compound, case, theory, remark, NQCC C_Q for ¹⁷O [MHz]
low-density amorphous InGaZnO₄ (4.75 g/cm³), "O atom (bonded to 2 In and 2 Zn; 3.91 Å from the defect) at interstitial H (charge +1; as a hydroxyl; nearest metals Zn at 2.5 Å, Ga at 2.6 Å, Zn at 2.6 Å, In at 2.6 Å and In at 2.8 Å)", LAK on r2SCAN geometries, "such values missed their lab check; a learned potential made the glass; the sign means little, as η is near 1", -2.15